Compound	System	Theory	Remark	Shortest distance from the molecule's H to an inhibitor's F [Å]	Ru height of the precursor above the pristine layer's top heavy atom [Å]	net Bader charge of the adsorbed molecule [e]
non-crystalline SiO$_2$ with 4.1 surface OH groups per square nanometer	bis(ethylcyclopentadienyl)ruthenium adsorbed on a full inhibitor layer of CF3COOH (bound by CF3COOH + OH* → C2O2F3* + H2O; 3.4 per nm²), surface cell area 1.45 nm²	r²SCAN+rVV10	crowded by its periodic images; one patch of a glass that a learned potential made; the slab has a lower form	2.51	0.2	0.05
bare (111) face of copper	tricarbonyl(trimethylenemethane)ruthenium adsorbed on a full inhibitor layer of hexafluoroacetylacetone (enol) (bound by Hhfac → C5HO2F6* + ½ H2; 2.7 per nm²), surface cell area 1.48 nm²	r²SCAN+rVV10	-	2.53	2.5	0.02